Within DFT-r2SCAN, a Zn atom (bonded to 4 O; 3.59 Å from the defect) at interstitial H (charge +1; as a hydroxyl; nearest metals Zn at 2.4 Å, In at 2.7 Å, Zn at 2.9 Å, Ga at 3.0 Å and Zn at 3.0 Å) in melt-quenched amorphous InGaZnO$_{4}$ (quench rate 3 K/ps) (remark: not checked against measurements; a learned potential made the glass; includes a lasting rearrangement of the glass; without the cell's charged background, about 0.2 eV higher per unit of positive charge; with the core hole its sign may differ) is found to have a Zn 1s BE shift (initial state only) vs. mean Zn BE of the defect-free film of -0.10 eV and an initial-state Zn 1s core-level shift (CLS) from the same atom's binding energy in the pristine structure of -0.03 eV.